DFT results

Formula	System	Method	Remark	out-of-plane polar off-centering of cations relative to anions in cation plane 13 [Å]	out-of-plane polar off-centering of cations relative to anions in cation plane 14 [Å]	out-of-plane polar off-centering of cations relative to anions in cation plane 15 [Å]	out-of-plane polar off-centering of cations relative to anions in cation plane 16 [Å]	out-of-plane polar off-centering of cations relative to anions in cation plane 17 [Å]
Cr(001)/P4mm-BaTiO3(001)/Cr(001) junction in short circuit	17 cation planes thick, ending in BaO, bcc Cr strained to fit the film, abrupt single-domain model, polarity named as it started, planes counted from the interface that the polarization points away from	r²SCAN+rVV10	not checked against measurements; the film lost most of its polarization as it relaxed	-0.12	-0.18	-0.20	-0.25	-0.60
Fe(001)/P4mm-BaTiO3(001)/Fe(001) junction in short circuit	17 cation planes thick, ending in BaO, bcc Fe strained to fit the film, abrupt single-domain model, planes counted from the interface that the polarization points away from	r²SCAN+rVV10	not checked against measurements	0.02	0.01	-0.03	-0.02	-0.20